compound & case & theory & remark & impurity-induced excess boundary resistance (resistance × area) [fΩ m²] & area-normalized resistance [fΩ m²] & mean reflection coefficient for electrons [%] & area-normalised Landauer conductance, G/A [×10¹⁵ S/m²] \\
\hline
Ru-decorated Σ3 (112)[1-10] coherent twin boundary of bcc W & sitting substitutionally on W positions, solute excess counted as 8.13 solute atoms per nm² & r2SCAN + Landauer transport & this method missed its lab check on pure metals' clean boundaries; the solute changed the boundary's structure; the functionals differ widely on the added resistance; may not be converged & 0.276 & 1.27 & 51.6 & 0.4060 \\
Cu at the Σ9 (221)[1-10] symmetric tilt grain boundary in fcc Ir & sitting substitutionally on Ir positions, solute excess counted as 2.25 solute atoms per nm² & LAK + Landauer transport & the same calculation in r2SCAN missed its lab check on pure metals' clean boundaries; may not be converged & 0.034 & 0.708 & 57.7 & 0.8152 \\
scandium-containing Σ = 5 (001) twist boundary in face-centred cubic Cu & sitting substitutionally on Cu positions, solute excess counted as 1.56 solute atoms per nm² & LAK + Landauer transport & the same calculation in r2SCAN missed its lab check on pure metals' clean boundaries; may not be converged & 0.159 & 0.315 & 25.8 & 0.8190 \\